Simulation summary

According to r2SCAN+rVV10, AgC6F5 in Cmcm has a ρ of 3.04 g/cm3, an energy relative to competing phases of 391 meV/atom and an energy of cohesion of 5.14 eV/atom.
At the r²SCAN level, Ce3Pd4Si4 in Immm shows a volume per atom of 19.8 Å^3/atom.